Simulation summary

optB86b-vdW gives H2POI3 [Cm] a formation energy per atom of -0.41 eV/atom.

GGA-PBE gives CuMn2O4 [Fd-3m] a formation energy per atom of -1.41 eV/atom.

PBE0 predicts that Rb2AgFeCl6 [Fm-3m] has a formation energy per atom of -1.45 eV/atom.

r²SCAN+rVV10 predicts that TlAsS2 [P21] has a formation energy per atom of -0.29 eV/atom.

r²SCAN predicts that NiIrZnGa [F-43m] has a formation energy per atom of -0.36 eV/atom.

GGA-PBE predicts that spinel MgRh2O4 (treated as non-magnetic) has a formation energy per atom of -1.26 eV/atom.

r²SCAN+rVV10 gives RbCoGe2O6 [R3] a formation energy per atom of -1.82 eV/atom.

r²SCAN+rVV10 predicts that Rb2PbCrBr6 [P-1] has a formation energy per atom of -1.43 eV/atom.

r²SCAN+D3 gives LiCl·6H2O [R-3] a formation energy per atom of -1.15 eV/atom.

r²SCAN predicts that Ra2SrMoO6 [R-3] has a formation energy per atom of -2.82 eV/atom.

r²SCAN+U predicts that InF [P4/nmm] has a formation energy per atom of -1.81 eV/atom.

GGA-PBE gives Ti4Fe2SiP2 [Amm2] a formation energy per atom of -0.93 eV/atom.

GGA-PBE predicts that Sm2Rh17 [R-3m] has a formation energy per atom of -0.13 eV/atom.

GGA-PBE gives Mg2TcO4 [Imm2] a formation energy per atom of -2.15 eV/atom.

r²SCAN+D4 gives ZnCN2 [I-42d] a formation energy per atom of -0.17 eV/atom.

r²SCAN+D4 predicts that C7H8S2 [P1] has a formation energy per atom of -0.01 eV/atom.

r²SCAN gives Na4Ni3InO8 [C2/m] a formation energy per atom of -1.46 eV/atom.

r²SCAN+U predicts that CoFe2O2F4 [P42/mnm] has a formation energy per atom of -2.16 eV/atom.

r²SCAN gives half-Heusler LiCdP a formation energy per atom of -0.57 eV/atom.

r²SCAN+U gives BaVO3 [Pm-3m] a formation energy per atom of -2.86 eV/atom.

r²SCAN gives Na2LiBN2 [P42/mnm] a formation energy per atom of -0.67 eV/atom.

r²SCAN gives NaScSi2O6 pyroxene a formation energy per atom of -3.16 eV/atom.

r²SCAN gives ScPtGe [Pnma] a formation energy per atom of -1.12 eV/atom.

r²SCAN gives ScTiGe [I4/mmm] (treated as non-magnetic) a formation energy per atom of -0.74 eV/atom.